{"compound": "Si(100)-(2×1), with one H on each dimer atom", "system": "tricarbonyl(cycloheptatriene)molybdenum adsorbed, 1.18 nm² cell, gas at 10 Pa", "method": "transition-state theory on ωB97M-V//r2SCAN+rVV10", "remark": "not checked against measurements", "log10 θ_eq of the intact molecule at 250 °C, neglecting reactions": -8.3}
{"compound": "NH₂/NH-terminated amorphous Si₃N₄ (4.3 NH₂/nm², 4.3 NH/nm²)", "system": "butanethiol adsorbed, 1.16 nm² slab cell, gas phase at 10 Pa", "method": "transition-state theory on optB88-vdW//r2SCAN+rVV10", "remark": "not checked against measurements; one patch of a glass that a learned potential made; the slab has a lower form", "log10 θ_eq of the intact molecule at 250 °C, neglecting reactions": -5.6}
{"compound": "clean (0001) facet of Ru", "system": "tricarbonyl(1,3-cyclohexadiene)ruthenium adsorbed on a full inhibitor layer of pyridine (bound by pyridine → pyridine*; 2.5 per nm²), 1.57 nm² slab cell, gas phase at 10 Pa", "method": "transition-state theory on rev-vdW-DF2//r2SCAN+rVV10", "remark": "not checked against measurements; it binds more strongly between the inhibitors; with estimated vibrations", "log10 θ_eq of the intact molecule at 250 °C, neglecting reactions": -9.5}
{"compound": "clean (110) facet of W", "system": "bis(tert-butylimido)bis(dimethylamido)molybdenum adsorbed on a full inhibitor layer of acetic acid (bound by AcOH → C2H3O2* + ½ H2; 7.4 per nm²), less one molecule per cell,, 1.48 nm² slab cell, gas phase at 10 Pa", "method": "transition-state theory on optB88-vdW//r2SCAN+rVV10", "remark": "not checked against measurements; with estimated vibrations", "log10 θ_eq of the intact molecule at 250 °C, neglecting reactions": -8.8}
{"compound": "hydroxylated monoclinic ZrO2(-111), with 4.5 bridging OH per nm²", "system": "bis(ethylcyclopentadienyl)ruthenium adsorbed on a full inhibitor layer of trimethoxy(propyl)silane (bound by Si(nPr)(OMe)3 + H* → SiC5H13O2* + CH4O; 2.3 per nm²), 1.33 nm² cell, gas at 10 Pa", "method": "transition-state theory on HSE06-D3(BJ)//r2SCAN+rVV10", "remark": "not checked against measurements; with estimated vibrations", "log10 θ_eq of the intact molecule at 250 °C, neglecting reactions": -7.7}
{"compound": "clean (110) facet of Mo", "system": "MoCl5 adsorbed on a full inhibitor layer of phenol (bound by phenol → C6H5O* + ½ H2; 2.6 per nm²), less one molecule per cell,, 1.54 nm² slab cell, gas phase at 10 Pa", "method": "transition-state theory on rev-vdW-DF2//r2SCAN+rVV10", "remark": "not checked against measurements; with estimated vibrations", "log10 θ_eq of the intact molecule at 400 °C, neglecting reactions": 0.0}
{"compound": "amorphous HfO2 with 6.7 OH per nm²", "system": "HfI4 adsorbed on a full inhibitor layer of acetic acid (bound by AcOH + OH* → C2H3O2* + H2O; 6.7 per nm²), less one molecule per cell,, 1.19 nm² cell, gas at 10 Pa", "method": "transition-state theory on HSE06-D3(BJ)//r2SCAN+rVV10", "remark": "not checked against measurements; one patch of a glass that a learned potential made; with estimated vibrations", "log10 θ_eq of the intact molecule at 250 °C, neglecting reactions": 0.0}
{"compound": "methylated amorphous SiO₂ with 2.8 Si-CH₃/nm² and 1.4 OH/nm² (model of SiOCH)", "system": "(benzene)(1,3-cyclohexadiene)ruthenium adsorbed on a full inhibitor layer of bis(dimethylamino)dimethylsilane (bound by SiMe2(NMe2)2 + H* → SiC4H12N* + C2H7N; 0.7 per nm²), 1.45 nm² slab cell, gas phase at 10 Pa", "method": "transition-state theory on optB88-vdW//r2SCAN+rVV10", "remark": "not checked against measurements; one patch of a glass that a learned potential made; the slab may have a lower form; with estimated vibrations", "log10 θ_eq of the intact molecule at 250 °C, neglecting reactions": -6.3}